Computed values

rev-vdW-DF2 gives the reaction SiH2I2* → SiHI2* + H* on Ru/Si-terminated CsCl-type RuSi(110) precovered with 7.2 Cl per nm² (supercell area of 0.97 nm²) (remark: this method missed its lab check on clean surfaces' barriers; the layer rearranges into a higher form than its reference, and a lower one may exist; the surface itself rearranges) an Ea,rev (from separately adsorbed products) of 0.88 eV.

r²SCAN+rVV10//rev-vdW-DF2 predicts that Al(CH3)3* on I-precovered Al-terminated γ-TiAl(110) (6.6 I per nm²) (supercell area of 1.37 nm²) (remark: the same calculation in rev-vdW-DF2 missed its lab check on clean surfaces; the surface itself rearranges; an adsorbed state may be short-lived; may include a further rebuilding of the surface; the slab's lower magnetic state isn't used; it binds differently on the clean surface) has a change in adsorption energy relative to the clean surface (positive = weaker binding) of 0.64 eV.